First-principles data

At the RPBE on rescaled r2SCAN geometries level, interstitial N in Re in P63/mmc (most stable site, N next to 6 Re, N taken from N2 gas) (remark: the same calculation in r2SCAN missed its lab check on heats of solution) shows a solution energy without ZPE correction of 0.69 eV and a solution energy with zero-point vibrational energy (ZPVE) evaluated at the r2SCAN level of 0.73 eV.

According to PBEsol on r2SCAN geometries, an Sn atom inserted into amorphous W₂N (seeded in the largest open-volume sites and relaxed, site-averaged) (remark: not checked against measurements; a learned potential made the glass; an estimate, as the glass settled further at some sites; the glass settled further at some sites) has a solution energy relative to bulk Sn of 0.88 eV.

According to r2SCAN, a Rh dopant on a W site in tetragonal WSi₂ in I4/mmm (remark: not checked against measurements; may not be converged with the cell's size) has a dissolution energy of Rh with elemental bulk Rh and W as reference states of 0.89 eV.

According to r2SCAN, a Be dopant on a Nb site in tetragonal Al₃Nb in I4/mmm (remark: not checked against measurements) has a dissolution energy of Be with elemental bulk Be and Nb as reference states of 3.92 eV.

At the r2SCAN level, Fe on Si's site in TiSi in Pnma (remark: not checked against measurements) shows a dissolution energy of Fe with elemental bulk Fe and Si as reference states of 1.79 eV.

According to optB86b-vdW on r2SCAN geometries, a Pd dopant on an Al site in cubic AlSc in Pm3̄m (remark: not checked against measurements) has a dissolution energy of Pd with elemental bulk Pd and Al as reference states of -0.59 eV.

At the r2SCAN level, an Ir dopant on an Al site in cubic AlRh in Pm3̄m (element-rich limits at μ_i = μ_i(pure element) or where a vacancy formation energy reaches zero, other compounds neglected) (remark: not checked against measurements) shows an Ir impurity formation energy in the Rh-rich limit, referenced to bulk Ir of 1.29 eV and an Ir impurity formation energy in the Al-rich limit, referenced to bulk Ir of 3.08 eV.

According to r2SCAN, an B atom inserted into amorphous Ni₆₀Nb₄₀ (seeded in the largest open-volume sites and relaxed, site-averaged) (remark: not checked against measurements; a learned potential made the glass) has a solution energy relative to bulk B of -0.93 eV and a dissolution energy at the saddle point of the lowest-barrier hop, relative to bulk B of 0.10 eV.

According to PBEsol on r2SCAN geometries, Be at an interstitial site in hexagonal ZrB₂ in P6/mmm (remark: not checked against measurements; may not be converged with the cell's size; it pushes an atom of B off its site) has a solution energy of Be relative to bulk Be of 5.84 eV.

According to r2SCAN, B trapped at a vacancy of Al in Ta2AlC in P63/mmc (B next to 4 Al and 6 Ta, including the vacancy's formation, B taken from B2H6 with release of H2, removed Al referred to the pure element) (remark: not checked against measurements) has a solution energy without ZPE correction of 2.71 eV and a solution energy E_sol including zero-point energy of 2.32 eV.

According to PBEsol on rescaled r2SCAN geometries, Ar at a vacancy trap site in cubic Al in Fm3̄m (12-fold Al-coordinated Ar, vacancy E_f included, Ar chemical potential set by Ar gas) (remark: not checked against measurements) has a solution energy without ZPE correction of 4.65 eV and a solution energy with zero-point vibrational energy (ZPVE) evaluated at the r2SCAN level of 4.68 eV.

According to RPBE on rescaled r2SCAN geometries, interstitial Br in Pd in Fm-3m (most stable site, Br next to 6 Pd, Br taken from Br2 gas) (remark: not checked against measurements; run without spin, though r2SCAN would give the crystal moments; the small cell strains the interstitial, raising its energy) has a solution energy without ZPE correction of 4.02 eV and a solution energy with zero-point vibrational energy (ZPVE) evaluated at the r2SCAN level of 4.06 eV.

According to optB86b-vdW on r2SCAN geometries, interstitial Sb in TiSi2 in Cmcm (remark: not checked against measurements; it pushes an atom of Si off its site) has a solution energy of Sb relative to bulk Sb of 6.05 eV.

According to r2SCAN, a Sn dopant on a Si site in hexagonal NbSi₂ in P6₂22 (element-rich limits at μ_i = μ_i(pure element) or where a vacancy formation energy reaches zero, other compounds neglected) (remark: not checked against measurements) has a Sn impurity formation energy in the Nb-rich limit, referenced to bulk Sn of 0.65 eV and a Sn impurity formation energy in the Si-rich limit, referenced to bulk Sn of 1.45 eV.

At the PBEsol on r2SCAN geometries level, La on Ir's site in IrSi in Pnma (remark: not checked against measurements) shows a dissolution energy of La with elemental bulk La and Ir as reference states of 3.08 eV.

According to RPBE on r2SCAN geometries, Cu at an interstitial site in cubic Ni₃Si in Pm3̄m (remark: not checked against measurements; it pushes an atom of Ni off its site) has a solution energy of Cu relative to bulk Cu of 3.52 eV.

At the RPBE on r2SCAN geometries level, a Cr dopant on a Pd site in hexagonal Pd₂Si in P6̄2m (lowest-energy inequivalent site, rich limits bounded by the elemental phases or spontaneous vacancy formation, competing compounds not considered) (remark: not checked against measurements) shows a Cr impurity formation energy in the Pd-rich limit, referenced to bulk Cr of 1.10 eV and a Cr impurity formation energy in the Si-rich limit, referenced to bulk Cr of 0.11 eV.

According to r2SCAN, a Zr dopant on an Al site in cubic AlMo₃ in Pm3̄n (element-rich limits at μ_i = μ_i(pure element) or where a vacancy formation energy reaches zero, other compounds neglected) (remark: not checked against measurements) has a Zr impurity formation energy in the Mo-rich limit, referenced to bulk Zr of 1.10 eV and a Zr impurity formation energy in the Al-rich limit, referenced to bulk Zr of 2.13 eV.

According to r2SCAN, a Bi dopant on a Ni site in cubic NiSi₂ in Fm3̄m (remark: not checked against measurements) has a dissolution energy of Bi with elemental bulk Bi and Ni as reference states of 7.83 eV.

At the RPBE on r2SCAN geometries level, a Li dopant on an Ir site in tetragonal IrO₂ in P4₂/mnm (remark: not checked against measurements) shows a dissolution energy of Li with elemental bulk Li and Ir as reference states of -2.03 eV.

At the optB86b-vdW on r2SCAN geometries level, Re on Ta's site in Ta4N5 in I4/m (rich limits set by the pure elements or spontaneous vacancies, ignoring other compounds) (remark: not checked against measurements) shows a Re impurity formation energy in the Ta-rich limit, referenced to bulk Re of 3.38 eV and a Re impurity formation energy in the N-rich limit, referenced to bulk Re of 0.82 eV.

According to RPBE on r2SCAN geometries, Ge at an interstitial site in hexagonal NbN in P6̄m2 (remark: not checked against measurements; it pushes an atom of N off its site) has a solution energy of Ge relative to bulk Ge of 9.11 eV.

According to PBEsol on r2SCAN geometries, an extra Ni atom in amorphous silicon oxycarbide with 9% C and no H (charge -1, Fermi level at mid-gap, mean over cells' lowest sites) (remark: not checked against measurements; the glass is a bond-switching model) has a solution energy relative to bulk Ni of 3.44 eV and an E_sol (ref. free Ni atom) of -2.02 eV.

At the PBEsol on r2SCAN geometries level, Cd on Rh's site in Rh in Fm-3m (remark: not checked against measurements) shows a solution energy of Cd relative to bulk Cd of 0.51 eV.

According to PBEsol on r2SCAN geometries, Ge at an interstitial site in hexagonal TaN in P6̄m2 (remark: not checked against measurements; it pushes an atom of N off its site) has a solution energy of Ge relative to bulk Ge of 9.92 eV.

According to PBEsol on r2SCAN geometries, Fe at an interstitial site in orthorhombic Ni₂Si in Pnma (remark: not checked against measurements; it pushes an atom of Ni off its site) has a solution energy of Fe relative to bulk Fe of 3.38 eV.

According to PBEsol on r2SCAN geometries, an Sr atom inserted into amorphous Si₂N₂O (charge q = +2, E_F − E_VBM = E_g/2, mean of the per-cell minimum-energy sites) (remark: not checked against measurements; a learned potential made the glass; the guest binds to a flaw of the glass in some cells) has a solution energy relative to bulk Sr of -1.74 eV and an E_sol (ref. free Sr atom) of -3.55 eV.

At the PBEsol on r2SCAN geometries level, a Pd dopant on a Nb site in trigonal Nb₂N in P3̄1m (remark: not checked against measurements) shows a dissolution energy of Pd with elemental bulk Pd and Nb as reference states of 2.40 eV.

According to r2SCAN, an extra Ni atom in amorphous ZnSnO3 (charge +3, Fermi level at mid-gap, mean over cells' lowest sites) (remark: not checked against measurements; a learned potential made the glass; charge or spin leaves the guest in some cells) has a solution energy relative to bulk Ni of -0.60 eV and an E_sol (ref. free Ni atom) of -5.19 eV.

At the PBE0-D3(BJ) on r2SCAN+rVV10 geometries level, one Ne atom in glassy MgAl₂O₄ (most stable site in a single supercell, center 2.65 Å from the nearest unperturbed host atom, shortest guest–host distance d(Ne–O) = 2.70 Å) (remark: not checked against measurements; a learned potential made the glass) shows an E(host + dissolved gas) − E(host) − E(free gas) of 0.11 eV.

At the HSE06 on r2SCAN geometries level, a single Co interstitial in amorphous SiO₂ containing one OH group for every six Si atoms (charge q = -1, E_F − E_VBM = E_g/2, mean of the per-cell minimum-energy sites) (remark: not checked against measurements; the glass is a bond-switching model) shows an E_sol (ref. free Co atom) of 0.34 eV.

At the r2SCAN on r2SCAN+rVV10 geometries level, one triplet O2 molecule in glassy TiO₂ (site of lowest insertion energy in one supercell, nearest atom of the unperturbed glass 2.29 Å from its center, tightest contact O–O 2.48 Å) (remark: not checked against measurements; a learned potential made the glass; bonds of the glass change; the search can miss sites where the gas takes an electron or reacts) shows an E(host + dissolved gas) − E(host) − E(free gas) of 1.25 eV.